| Formula | Space group | Functional | Result |
|---|---|---|---|
| Ti3Zn3N | Fd-3m | DFT-r2SCAN | rms displacement along one axis at 298 K (Ti) 0.066 Å; rms displacement along one axis at 298 K (Zn) 0.075 Å; rms displacement along one axis at 298 K (N) 0.066 Å |
| Ca3PCl3 | Pm-3m | r2SCAN+rVV10 | rms displacement along one axis at 298 K (Ca) 0.098 Å; rms displacement along one axis at 298 K (P) 0.083 Å; rms displacement along one axis at 298 K (Cl) 0.147 Å |
| Bi₄MgO₉ | P2/c | DFT-r2SCAN | rms displacement along one axis at 298 K (Bi) 0.080 Å; rms displacement along one axis at 298 K (Mg) 0.116 Å; rms displacement along one axis at 298 K (O) 0.108 Å |
| Cs2FeO4 | Pnma | r2SCAN+U | rms displacement along one axis at 298 K (Cs) 0.146 Å; rms displacement along one axis at 298 K (Fe) 0.120 Å; rms displacement along one axis at 298 K (O) 0.165 Å |